Calculated properties

When Cs2ThI3Cl3 (R3m) is calculated with HSE, the computed Eg is 4.5 eV. When Ba3Co2O8 (P2/m, monoclinic) is calculated with r2SCAN+U, the computed Eg is 0.6 eV.